Computed values

r²SCAN run on B in an interstitial site of the Σ3 (112)[11̄0] symmetrical tilt boundary in CsCl-structured NiAl, one solute atom per 0.80 nm² (remark: not checked against measurements) finished: Δ(2γ_int) per solute atom in the Rice-Wang model, solute at its most stable site on either fracture surface (negative = embrittling) = -0.62 eV, segregation-induced change in ideal work of fracture per unit area, solute at its most stable site on either fracture surface = -0.12 J/m^2, energy to transfer the solute from an interstitial site in bulk NiAl to its most stable site on either fracture surface = -2.45 eV
LAK + Boltzmann transport with a constant mean free path run on CInNb₂ MAX phase, r2SCAN structure (remark: the same calculation in r2SCAN missed its lab check) finished: Hall carrier density at 295 K from the absolute value of the average Hall coefficient = 14.5 ×10²² cm⁻³, carrier Hall mobility normalised to a mean free path of 1 nm at 295 K = 0.289 cm² V⁻¹ s⁻¹
r²SCAN run on amorphous In-Zn mixed oxide with a molar In-to-Zn ratio of 1:2, In atom (with a share of the trapped electrons; neighbours O at 2.18, 2.20, 2.26 and 2.36 Å; nearest metal Zn at 2.68 Å; 3.21 Å from the defect) at interstitial H (charge -1; as a hydroxyl; nearest metals Zn at 2.5 Å, Zn at 2.5 Å, Zn at 2.7 Å, In at 2.9 Å and Zn at 3.1 Å) (remark: a learned potential made the glass; it may ionize in a larger cell; metals trap two of the electrons, and in HSE06 such forms are almost never as stable as charge +1; includes a lasting rearrangement of the glass) finished: increase in s-electron count within the atomic sphere relative to the same atom without the defect = 0.17
PBE0-D3(BJ)//ωB97X-D3(BJ) run on the gas-phase dissociative electron attachment e⁻ + SnMe3(SiCl3) → SnMe2(SiCl3) + CH3⁻ (remark: not checked against measurements) finished: 0 K thermochemical limit for the reaction = 2.90 eV
PBEsol ΔSCF on r2SCAN+rVV10 geometries run on hydroxylated α-Al₂O₃(0001) termination with 15.3 μ-OH/nm², Hf atom (in C12H27HfO3; bonded to 3 O, and to 3 O of the surface) of the adsorbed product of the step O-H* + Hf(OtBu)4 → O-Hf(OtBu)3* + tBuOH, coverage 0.73 per nm² (remark: its lab check passed, but had no case like this; its calibration, in a metal, may not carry over; the product may have lower forms; less sure for a transition metal in a compound) finished: Hf 4f7/2 BE (vs. E_vac of the adsorbate-free surface, one-point calibration to experiment) = 19.58 eV
LAK on r2SCAN geometries run on amorphous InGaZnO_x (In/Ga/Zn molar ratio 4/2/3), In atom (bonded to 6 O; 3.24 Å from the defect) at interstitial H (charge +1; as a hydroxyl; nearest metals In at 2.7 Å, Ga at 2.7 Å, In at 2.8 Å, In at 2.8 Å and Ga at 3.2 Å) (remark: such values missed their lab check, which had only other elements; a learned potential made the glass) finished: ¹¹⁵In quadrupole coupling C_Q (eQV_zz/h) = -306 MHz
CCSD(T)//ωB97X-D3(BJ) run on gas-phase dissociative electron attachment e⁻ + Co(NMe2) → Co + NMe2⁻ (remark: not checked against measurements; a ground state's spin is unsure) finished: 0 K thermochemical limit for the reaction = 2.11 eV
PBEsol + transition-state theory with r2SCAN vibrations run on NbSi₂ (P6₂22), native Nb interstitial (remark: the same calculation in r2SCAN missed its lab check on diffusion in compounds; a lower path may exist) finished: base-10 logarithm of the point-defect diffusivity (cm²/s) at 300 °C for migration within the basal plane = -11.7